Computed values

Crystal & Space group & Theory & Remark & ΔE$_f$ [eV per atom] \\
\hline
orthorhombic Rh$_5$Pd$_3$W & Imm2, No. 44 & GGA-PBEsol & - & -0.10 \\
orthorhombic Zn$_2$CuLaSi & Imm2, No. 44 & vdW-DF-cx & doubtful: it includes the strain energy of another functional's geometry & -0.44 \\